formula & space group & case & method & remark & result \\
\hline
C$_{2}$H$_{5}$NaO$_{6}$P$_{2}$Zn & P2$_{1}$/c & $\mathrm{S_{O}}$ center, site 4e at 0.43 0.08 0.14, in equilibrium with the phases into which the crystal would decompose & r2SCAN+rVV10 with HSE06 band edges & - & ΔE$_{f}$(q = +1) with the Fermi energy at the VBM 0.09 eV; ΔE$_{f}$(q = 0) with the Fermi energy at the VBM 0.94 eV \\
2H-CuInO$_{2}$ & - & $\mathrm{In_{Cu}}$ center & r2SCAN with HSE06 band edges & further charges may be stable & number of singly occupied orbitals in the +2 charge state 0.00; number of singly occupied orbitals in the +1 charge state 1; number of singly occupied orbitals in the 0 charge state 0.00 \\
ScGaO$_{3}$ & P6$_{3}$cm & (21$\bar{3}$0) surface plane, outermost layer Ga$_{0.5}$O (out of ScGaO$_{3}$), subsurface a half-occupied layer of O, ScGa$_{0.5}$O (out of ScGaO), a half-occupied layer of O and ScGaO$_{3}$, from the bulk band edges & HSE06 hybrid DFT & - & conduction band minimum below the vacuum level 2.29 eV \\
Mg$_{4}$CdS$_{5}$ & P3m1 & (10$\bar{1}$0) surface plane, outermost layer Mg$_{3}$Cd$_{2}$S$_{5}$, subsurface Mg$_{5}$S$_{5}$, from the bulk band edges & HSE06 hybrid DFT & - & ionization potential 6.64 eV \\
La$_{2}$Te$_{4}$O$_{11}$ & C2/c & (201) surface plane, outermost layer O, subsurface Te & r2SCAN meta-GGA & - & perpendicular relaxation of the outermost oxygen atoms away from the slab's central plane 0.05 Å \\
Ta$_{2}$Se$_{3}$S & P$\bar{1}$ & - & r2SCAN+rVV10 & - & nearest-neighbour Ta–S distance 2.46 Å; nearest-neighbour Ta–Se distance 2.58 Å \\
Ag$_{2}$InAlTe$_{4}$ & I$\bar{4}$ & (101) surface plane, outermost layer Ag, subsurface Te and Ag, from the bulk band edges & HSE06 hybrid DFT & - & conduction band minimum below the vacuum level 3.99 eV \\
InRu2O6 & P-3m1 & (0001) surface, ending in In over 3 O & r2SCAN meta-GGA & - & perpendicular relaxation of the outermost indium atoms away from the slab's central plane 0.11 Å \\
BaUTiO6 & P21/c & (011) surface, ending in Ba over O, O and TiO & r2SCAN meta-GGA & - & surface energy per unit area 0.86 J/m^2 \\
Ga$_{2}$AlSb$_{3}$ & I$\bar{4}$m2 & (100) surface plane, outermost layer Ga$_{2}$AlSb$_{3}$, subsurface Ga$_{2}$AlSb$_{3}$ & r2SCAN+rVV10 & - & tensile surface stress τ averaged over in-plane directions 0.5 N/m \\
CeRhAs & Pnma & (101) surface plane, outermost layer As, subsurface Rh & r2SCAN meta-GGA & - & WF 3.88 eV \\
InGaZnO4 & P2/m & Sn on Ga's site next to W on In's site, an ordered alloy & PBE0 & Sn_Ga–W_In(+4) can rearrange into a lower defect; Sn_Ga–W_In(+4) may not be converged; W_In(+3) may not be converged & pair binding energy ($\mathrm{Sn_{Ga}}^{+}$ + $\mathrm{W_{In}}^{3+}$ -> ($\mathrm{Sn_{Ga}}$–$\mathrm{W_{In}}$)$^{4+}$, energy cost of separating the pair) -0.75 eV \\